First-principles data

| compound | symmetry | case | theory | remark | result |
|---|---|---|---|---|---|
| Mo₄Co₃ | R3 | at 10 GPa | PBE | - | volume 13.0 A^3/atom |
| In₄BP₃Sb₂ | Cm | - | PBEsol | without LO-TO splitting | ω_max(Γ) 633 1/cm |